* Ge2SeTe (Pmc21), nanosheet, 1 ML: rev-vdW-DF2 formation energy per atom -0.02 eV atom⁻¹
* intermetallic Ru3Co2RhAl6 (Cmmm): r2SCAN formation energy per atom -0.74 eV atom⁻¹
* scandium aluminum chloride ScAlCl6 (R3): rev-vdW-DF2 formation energy per atom -2.01 eV atom⁻¹
* Cu3InTiSe4 (P-43m): MACE-MPA-0 (machine-learned potential) formation energy per atom -0.41 eV atom⁻¹
* iron cobalt silicide Fe2Co3Si3 (Amm2): LDA formation energy per atom -0.57 eV atom⁻¹
* lanthanum palladium nickel antimonide La2PdNiSb2 (P-6m2): vdW-DF2 (remark: doubtful: it includes the strain energy of another functional's geometry) formation energy per atom -0.88 eV atom⁻¹
* MgTiIrGa (F-43m): r2SCAN+D3(BJ)+SOC (remark: doubtful: it includes the strain energy of another functional's geometry) formation energy per atom -0.66 eV atom⁻¹
* RuCo5Al6 (Cmmm): BEEF-vdW (remark: doubtful: it includes the strain energy of another functional's geometry) formation energy per atom -0.62 eV atom⁻¹
* Nb3Br8 (P-3m1), sheet, 1 layer: rVV10 formation energy per atom -1.13 eV atom⁻¹
* praseodymium cobalt silicide PrCo2Si2 (I4/mmm): SevenNet-0 (machine-learned potential) formation energy per atom -0.76 eV atom⁻¹
* Sr4Ag6AlGaSn8 (I-42m): OFR2 (remark: doubtful: it includes the strain energy of another functional's geometry) formation energy per atom -0.39 eV atom⁻¹
* intermetallic Co4Ni4CuRu5 (Pm): PBEsol formation energy per atom 0.19 eV atom⁻¹
* SnGeCSi5 (P222): r2SCAN-L formation energy per atom 0.32 eV atom⁻¹
* hafnium germanide Hf2Ge (I4/mcm): optB88-vdW (remark: doubtful: it includes the strain energy of another functional's geometry) formation energy per atom -0.64 eV atom⁻¹
* Ag7AuAl2Sb (Cm): PET-OMAD-S (machine-learned potential) formation energy per atom -0.07 eV atom⁻¹
* scandium titanium ruthenium boride ScTiRu6B (F-43m): LAK (remark: doubtful: it includes the strain energy of another functional's geometry) formation energy per atom -0.30 eV atom⁻¹
* Mg5Rh4Pt (P4/mmm): r2SCAN+SOC (remark: doubtful: it includes the strain energy of another functional's geometry) formation energy per atom -0.55 eV atom⁻¹
* Mg4PdBi (C2/c): r2SCAN+SOC (remark: doubtful: it includes the strain energy of another functional's geometry) formation energy per atom -0.33 eV atom⁻¹
* intermetallic Pd3InSn (C2/m): PBEsol formation energy per atom -0.49 eV atom⁻¹
* tetragonal YNbO4 (I41/a): LDA (remark: doubtful: it includes the strain energy of another functional's geometry) formation energy per atom -3.55 eV atom⁻¹
* titanium zirconium molybdenum telluride Ti2ZrMoTe8 (P2/m), nanosheet, 1 ML: r2SCAN (remark: not the ground state; doubtful: it includes the strain energy of another functional's geometry) formation energy per atom -0.68 eV atom⁻¹
* Ca4Ga2Al (R-3m): PET-MAD-S 1.6 (machine-learned potential) formation energy per atom -0.34 eV atom⁻¹
* cobalt copper chromium sulfide CoCuCrS4 (P222): HSE06 (remark: doubtful: it includes the strain energy of another functional's geometry) formation energy per atom -0.37 eV atom⁻¹
* lanthanum lutetium aluminum oxide La3LuAl4O12 (Im-3m): HSE06 formation energy per atom -3.38 eV atom⁻¹
* MgPb7Se8 (C2/m): MS-PBEl (remark: doubtful: it includes the strain energy of another functional's geometry) formation energy per atom -0.57 eV atom⁻¹
* intermetallic HfTi3Ru2 (Amm2): PBEsol formation energy per atom -0.48 eV atom⁻¹
* In4Ga3Te6Se (P-1): HSE06 (remark: doubtful: it includes the strain energy of another functional's geometry) formation energy per atom -0.31 eV atom⁻¹
* yttrium aluminum silicide YAlSi (P-62m): r2SCAN formation energy per atom -0.60 eV atom⁻¹
* SnPt2STe2Se3 (Cm): PET-MAD-S 1.6 (machine-learned potential) (remark: doubtful: it includes the strain energy of another functional's geometry) formation energy per atom -0.40 eV atom⁻¹
* tetragonal LaVO4 (I41/amd): PBEsol formation energy per atom -3.04 eV atom⁻¹
* In2Ga3AlP4Sb2 (Cm): r2SCAN formation energy per atom -0.32 eV atom⁻¹
* intermetallic Y4AgAl3 (P4/mmm): OFR2 (remark: doubtful: it includes the strain energy of another functional's geometry) formation energy per atom -0.41 eV atom⁻¹